{"formula": "Ti₁₂Sn₃O₃₀(NO₂)", "sg": "C2, #5", "case": "(110) surface plane", "xc": "r²SCAN", "remark": "may be polar", "surface energy γ [J/m²]": 1.09}
{"formula": "Sn3Si", "sg": "P-4m2", "case": "(103) surface", "xc": "r2SCAN+rVV10", "surface energy γ [J/m²]": 0.83}
{"formula": "BeCdGe₂P₄(102) slab", "sg": "I4̄2m, #121", "xc": "r²SCAN", "surface energy γ [J/m²]": 0.80}
{"formula": "Mg₂Ni₄C(001) slab", "sg": "I4/mmm, #139", "case": "treated as non-magnetic", "xc": "r²SCAN", "surface energy γ [J/m²]": 0.76}
{"formula": "Ho2MgGe2", "sg": "P4/mbm", "case": "(210) surface", "xc": "r²SCAN", "surface energy γ [J/m²]": 1.43}
{"formula": "Cu2InAlSeS3", "sg": "P1", "case": "(100) surface", "xc": "r2SCAN+rVV10", "surface energy γ [J/m²]": 0.65}
{"formula": "Ta3Mo", "sg": "Immm", "case": "(112) surface", "xc": "r²SCAN", "surface energy γ [J/m²]": 2.72}
{"formula": "Hf2Si", "sg": "I4/mcm", "case": "(110) surface", "xc": "DFT-LDA", "surface energy γ [J/m²]": 2.76}
{"formula": "ErPt₅(303̄1) slab", "sg": "P6/mmm, #191", "xc": "r²SCAN", "surface energy γ [J/m²]": 1.64}
{"formula": "ordered HgI₁.₅Br₀.₅(201̄) slab", "sg": "Cm, #8", "xc": "r2SCAN+rVV10", "surface energy γ [J/m²]": 0.23}
{"formula": "Hf2Te3", "sg": "R-3", "case": "(2-1-13) surface", "xc": "r2SCAN+rVV10", "surface energy γ [J/m²]": 0.69}
{"formula": "Tm₃N₂(101̄2) slab", "sg": "P3̄m1, #164", "xc": "r2SCAN+rVV10", "surface energy γ [J/m²]": 1.43}
{"formula": "LiRhIn₂(331) slab", "sg": "Fm3̄m, #225", "xc": "GGA-PBEsol", "remark": "perhaps lowered by a distortion", "surface energy γ [J/m²]": 1.04}
{"formula": "AgBS₂(110) slab", "sg": "I4̄2d, #122", "xc": "r²SCAN", "surface energy γ [J/m²]": 0.20}
{"formula": "YAu4Si2", "sg": "Cmmm", "case": "(151) surface", "xc": "r²SCAN", "surface energy γ [J/m²]": 0.99}
{"formula": "ordered Mg₀.₂Cd₀.₈Te(001) slab", "sg": "I4̄m2, #119", "xc": "r2SCAN+rVV10", "surface energy γ [J/m²]": 0.45}
{"formula": "Ti₃VAl₂N₂(011̄1) slab", "sg": "P3m1, #156", "xc": "r²SCAN", "surface energy γ [J/m²]": 2.02}
{"formula": "Ag6TcF12", "sg": "R-3", "case": "(01-12) surface", "xc": "r²SCAN", "surface energy γ [J/m²]": 0.32}
{"formula": "Cu₃SbTe₄(211) slab", "sg": "I4̄2m, #121", "xc": "r2SCAN+rVV10", "surface energy γ [J/m²]": 0.47}
{"formula": "full-Heusler Co₂CrAl(331) slab", "xc": "r²SCAN", "surface energy γ [J/m²]": 2.79}
{"formula": "NaAlSe₂(102) slab", "sg": "I4̄2d, #122", "xc": "r²SCAN", "surface energy γ [J/m²]": 0.51}
{"formula": "Sr₂YAg₅S₆(201̄) slab", "sg": "C2/m, #12", "xc": "r²SCAN", "surface energy γ [J/m²]": 0.59}
{"formula": "Y₂NiAlGe₅(011) slab", "sg": "Amm2, #38", "case": "treated as non-magnetic", "xc": "r²SCAN", "surface energy γ [J/m²]": 1.15}
{"formula": "NdGaSb₂(112) slab", "sg": "I4̄2d, #122", "xc": "r²SCAN", "surface energy γ [J/m²]": 0.69}
{"formula": "Zn4BeS5", "sg": "I-4", "case": "(312) surface", "xc": "r²SCAN", "surface energy γ [J/m²]": 0.57}
{"formula": "Ga₅Ge(100) slab", "sg": "Cmmm, #65", "xc": "r²SCAN", "surface energy γ [J/m²]": 0.35}
{"formula": "Ti6HgBi", "sg": "Pm-3", "case": "(111) surface", "xc": "r²SCAN", "surface energy γ [J/m²]": 1.69}
{"formula": "ZrMnSi", "sg": "Pnma", "case": "(013) surface", "xc": "r²SCAN", "surface energy γ [J/m²]": 2.14}
{"formula": "ZrRh3B", "sg": "Pm-3m", "case": "(100) surface", "xc": "r2SCAN+rVV10", "surface energy γ [J/m²]": 2.52}
{"formula": "AgCdBr₃(101̄) slab", "sg": "P2₁, #4", "xc": "r2SCAN+D4", "surface energy γ [J/m²]": 0.16}
{"formula": "BaZn(SeO₃)₂(011) slab", "sg": "P2₁/c, #14", "xc": "r2SCAN+rVV10", "remark": "perhaps lowered by a distortion", "surface energy γ [J/m²]": 0.59}
{"formula": "Gd₁₁Al₂₀SbO₄₈(001) slab", "sg": "F222, #22", "xc": "r²SCAN", "remark": "may be polar", "surface energy γ [J/m²]": 1.86}